intermetallic ZrRuGa (space group P-62m) by r2SCAN → atomic volume 16.5 Å3/atom
Ca2CdZnSe4 (space group Amm2) by PBEsol → bulk modulus B_0 43 GPa